DFT results

SiH2Cl2 adsorbed on the Ru/Si-terminated (110) facet of RuSi with CsCl-type structure at an Cl precoverage of 7.2 per nm² (simulation cell of 0.97 nm² in the surface plane) was studied in rev-vdW-DF2 (remark: the layer rearranges into a higher form than its reference, and a lower one may exist), where its shortest bond from adsorbate Si to surface Ru equals 2.44 Å, its shortest bond from adsorbate H to surface Ru equals 1.68 Å, its longest Cl-Si bond length within the adsorbate equals 2.07 Å and its longest Si-H bond length within the adsorbate equals 1.74 Å.